First-principles data

Within ωB97M-V//ωB97X-D3(BJ), the gas-phase ion-pair formation e⁻ + SnH2Cl2 → SnHCl2⁺ + H⁻ + e⁻ (remark: not checked against measurements) is found to have a thermochemical threshold energy at 0 K of 10.48 eV.
the MoCl(CO)2⁻ + CO⁺ ion-pair channel of gas-phase MoCl(CO)3 under electron impact was studied in B2GP-PLYP-D3(BJ)//ωB97X-D3(BJ) (remark: not checked against measurements), where its thermochemical threshold energy at 0 K equals 13.45 eV.
the gas-phase dissociative electron attachment e⁻ + In(C5Me5)Me2 → InMe2⁻ + C5Me5 was studied in PBE0-D3(BJ)//ωB97X-D3(BJ) (remark: not checked against measurements), where its thermochemical threshold energy at 0 K equals 1.03 eV.
Within ωB97M-V//ωB97X-D3(BJ), the gas-phase dissociative ionization e⁻ + EtCOMe → CH3CO⁺ + C2H5 + 2 e⁻ (parent molecule: 2-butanone) is found to have a thermochemical threshold energy at 0 K of 10.44 eV.
the gas-phase dissociative electron attachment e⁻ + Ir(MeCp)(chd) → Ir(MeCp)⁻ + chd (chd: 1,3-cyclohexadiene) was studied in ωB97M-V//ωB97X-D3(BJ) (remark: not checked against measurements), where its thermochemical threshold energy at 0 K equals 3.75 eV.
the CF3CO2⁻ + CF3CO⁺ ion-pair channel of gas-phase (CF3CO)2O under electron impact (parent molecule: trifluoroacetic anhydride) was studied in ωB97M-V//ωB97X-D3(BJ) (remark: not checked against measurements), where its thermochemical threshold energy at 0 K equals 8.03 eV.
Within PBE0-D3(BJ)//ωB97X-D3(BJ), the gas-phase dissociative ionization e⁻ + ZrH(NHMe)3 → ZrH(NHMe)2 + NHMe⁺ (rearranged) + 2 e⁻ (remark: not checked against measurements) is found to have a thermochemical threshold energy at 0 K of 10.05 eV.
Within PBE0-D3(BJ)//ωB97X-D3(BJ), the gas-phase dissociative electron attachment e⁻ + Ru(EtCp)Me(CO)2 → RuMe(CO)2⁻ + EtCp (remark: not checked against measurements) is found to have a thermochemical threshold energy at 0 K of 2.23 eV.
Within ωB97M-V//ωB97X-D3(BJ), the gas-phase dissociative ionization e⁻ + ZrH2F → ZrH2 + F⁺ + 2 e⁻ (remark: not checked against measurements) is found to have a thermochemical threshold energy at 0 K of 24.36 eV.
dissociative ionization of gas-phase TaFCl2 by electron impact to give TaFCl⁺ + Cl + 2e⁻ was studied in B2GP-PLYP-D3(BJ)//ωB97X-D3(BJ) (remark: not checked against measurements; a ground state's spin is unsure), where its thermochemical threshold energy at 0 K equals 12.78 eV.
Within ωB97M-V//ωB97X-D3(BJ), the gas-phase dissociative ionization e⁻ + n-C3F7I → CF2ICF2⁺ + CF3 + 2 e⁻ (parent molecule: heptafluoro-1-iodopropane) is found to have a thermochemical threshold energy at 0 K of 12.37 eV.
Within ωB97M-V//ωB97X-D3(BJ), the gas-phase dissociative electron attachment e⁻ + Ge(NMe2) → Ge + NMe2⁻ (remark: not checked against measurements; an atom's spin-orbit lowering may be too small) is found to have a thermochemical threshold energy at 0 K of 2.67 eV.
gas-phase negative ion formation via e⁻ + CFI3 → CFI2⁻ + I was studied in ωB97M-V//ωB97X-D3(BJ) (remark: not checked against measurements), where its thermochemical threshold energy at 0 K equals -0.70 eV.
Within PBE0-D3(BJ)//ωB97X-D3(BJ), the gas-phase dissociative ionization e⁻ + TeH(SMe) → Te(SMe) + H⁺ + 2 e⁻ (remark: not checked against measurements) is found to have a thermochemical threshold energy at 0 K of 16.08 eV.
the gas-phase dissociative ionization e⁻ + GaH2(OMe) → GaH(OMe) + H⁺ + 2 e⁻ was studied in PBE0-D3(BJ)//ωB97X-D3(BJ) (remark: not checked against measurements), where its thermochemical threshold energy at 0 K equals 16.85 eV.
the gas-phase dissociative ionization e⁻ + InMe(acac) → InMe + acac⁺ (rearranged) + 2 e⁻ (acac: acetylacetonato) was studied in ωB97M-V//ωB97X-D3(BJ) (remark: not checked against measurements), where its thermochemical threshold energy at 0 K equals 10.66 eV.
Within PBE0-D3(BJ)//ωB97X-D3(BJ), dissociative electron attachment to gas-phase RhCl4 yielding Cl⁻ and RhCl3 (remark: not checked against measurements; a ground state's spin is unsure) is found to have a thermochemical threshold energy at 0 K of -1.47 eV.
the dipolar dissociation (DD) channel e⁻ + SnF(NH2)2 → [NH2]⁻ + [SnF(NH2)]⁺ + e⁻ (gas phase) was studied in B2GP-PLYP-D3(BJ)//ωB97X-D3(BJ) (remark: not checked against measurements), where its thermochemical threshold energy at 0 K equals 9.45 eV.
Within B2GP-PLYP-D3(BJ)//ωB97X-D3(BJ), the gas-phase ion-pair formation e⁻ + SiCl2(NEt2) → SiCl(NEt2)⁺ + Cl⁻ + e⁻ (remark: not checked against measurements) is found to have a thermochemical threshold energy at 0 K of 7.42 eV.
the formation of the WO2⁺/H⁻ ion pair in electron collisions with free WO2H molecules was studied in PBE0-D3(BJ)//ωB97X-D3(BJ) (remark: not checked against measurements), where its thermochemical threshold energy at 0 K equals 11.41 eV.
Within ωB97M-V//ωB97X-D3(BJ), dissociative electron attachment to gas-phase MoBr2(CO)2 yielding Br⁻ and MoBr(CO)2 (remark: not checked against measurements; a ground state's spin is unsure) is found to have a thermochemical threshold energy at 0 K of 0.10 eV.
Within r²SCAN-D4//ωB97X-D3(BJ), the gas-phase dissociative ionization e⁻ + BMe(OEt) → B(OEt)⁺ + CH3 + 2 e⁻ (remark: not checked against measurements) is found to have a thermochemical threshold energy at 0 K of 11.00 eV.
Within CCSD(T)//ωB97X-D3(BJ), the gas-phase dissociative ionization e⁻ + BMe2(OEt) → BMe(OEt)⁺ + CH3 + 2 e⁻ (remark: not checked against measurements) is found to have a thermochemical threshold energy at 0 K of 9.93 eV.
Within B2GP-PLYP-D3(BJ)//ωB97X-D3(BJ), the gas-phase dissociative ionization e⁻ + PGMEA → CH3OCH2CHCH3⁺ (rearranged) + OAc + 2 e⁻ (parent molecule: 1-methoxy-2-propyl acetate) (remark: this method's mean absolute error is over its lab check's limit) is found to have a thermochemical threshold energy at 0 K of 9.66 eV.